[r2SCAN ΔSCF] monoclinic HfO2, interstitial copper atom adjacent to an aluminum dopant on a hafnium site (Cu(i)–Al(Hf)), charge +2, atom: O with 1 Cu at 1.81 Å, 1 Al at 2.19 Å and 2 Hf at 2.26 to 2.28 Å, 1.8 Å from the defect (remark: such values missed their lab check): initial-state part of the O 1s shift (relative to the same site in the perfect crystal) = 1.67 eV
[r2SCAN ΔSCF on r2SCAN+rVV10 geometries] hydroxylated (001) surface of anatase TiO2 with 4.7 terminal OH groups per nm², O atom (bonded to H and O; donating an H bond to O) of intact adsorbed H2O2, adsorbate coverage of 0.78 per nm² (remark: not checked against measurements; the real surface's full reconstruction is left out): initial-state part of the O 1s shift (relative to O bonded to H and O in gaseous H2O2) = 0.86 eV
[r2SCAN ΔSCF on r2SCAN+rVV10 geometries] clean monoclinic ZrO2(-111) slab, surface O atom (bonded to 3 Zr, and to O of the adsorbate; 0.6 Å below the adsorbate-free surface's top heavy atom) beside adsorbed atomic O, adsorbate coverage of 0.75 per nm² (remark: its lab check passed, but had no case like this): initial-state part of the O 1s shift (relative to the substrate's own line) = 2.01 eV
[r2SCAN ΔSCF on r2SCAN+rVV10 geometries] hydroxylated (0001) surface of α-Al2O3 with a bridging OH density of 15.3 nm⁻², surface O atom (bonded to 2 Al, and to Sb of the adsorbate; accepting an H bond from O; level with the adsorbate-free surface's top heavy atom) beside the adsorbed product of the step O-H* + SbCl3 → O-SbCl2* + HCl, adsorbate coverage of 0.73 per nm² (remark: its lab check passed, but had no case like this; the product may have lower forms): initial-state part of the O 1s shift (relative to the substrate's own line) = 0.53 eV
[r2SCAN ΔSCF on r2SCAN+rVV10 geometries] (101)-oriented α-cristobalite SiO2 with a single-silanol surface concentration of 4.9 × 10¹⁴ cm⁻², O atom (in C5H15N2O3Sn; bonded to O and Sn) of the adsorbed product of the step O-SnMe(NMe2)2* + O3 → O-Sn(NMe2)2(OOOMe)* (earlier: SnMe(NMe2)3 binds at O-H and loses NMe2 as HNMe2), adsorbate coverage of 0.61 per nm² (remark: its lab check passed, but had no case like this; the product may have lower forms): initial-state part of the O 1s shift (relative to the substrate's own line) = 1.31 eV
[r2SCAN ΔSCF on r2SCAN+rVV10 geometries] hydroxylated (0001) slab of hexagonal La2O3 (OH coverage: 10.0 nm⁻²), surface O atom (bonded to 2 La, and to Ti of the adsorbate; 0.1 Å below the adsorbate-free surface's top heavy atom) beside the adsorbed product of the step O-Ti(NMe2)3* + H2O → O-Ti(NMe2)2(OH)* + HNMe2 (earlier: Ti(NMe2)4 binds at O-H and loses NMe2 as HNMe2), adsorbate coverage of 0.83 per nm² (remark: its lab check passed, but had no case like this; one of several forms of this termination; the surface is metastable, as it has a lower form; the substrate's O line converged slowly; the product may have lower forms): initial-state part of the O 1s shift (relative to the substrate's own line) = 0.83 eV
[PBEsol ΔSCF on HSE06 geometries] a-Al2O3/a-InGaZn4O7 stack, O atom (bonded to 1 H at 0.97 Å, 2 Al at 1.90 to 1.92 Å and 1 Zn at 2.22 Å; bonded to the added H; 0.4 Å into the amorphous Al2O3 from the interface) at N on O's site with added H (charge +5; spin moment 1 μB; 1.1 Å into the amorphous InGaZn4O7 from the interface) in a stack (remark: atoms' shifts narrowly missed their lab check; one small model of the interface; includes a wider rearrangement of the stack; atoms move off their sites): initial-state part of the O 1s shift (relative to the mean line inside the amorphous Al2O3 without the defect) = 2.34 eV, final-state (screening) part of the O 1s shift (relative to the mean line inside the amorphous Al2O3 without the defect) = 0.05 eV
[PBEsol ΔSCF on HSE06 geometries] nitrided SiO2 on Si0.75Ge0.25(110) biaxially strained to Si, O atom (bonded to 2 Si at 1.61 to 1.66 Å with an angle of 145°; 3.4 Å from the defect's centre; 0.5 Å into the amorphous SiO2 from the interface) at a Si dangling bond (backed by two Si and one Ge) (charge 0; spin moment 1 μB; 1.0 Å into the Si0.75Ge0.25 from the interface) in a stack (remark: atoms' shifts narrowly missed their lab check; one small model of the interface): initial-state part of the O 1s shift (relative to the same atom without the defect) = 0.01 eV, final-state (screening) part of the O 1s shift (relative to the same atom without the defect) = -0.03 eV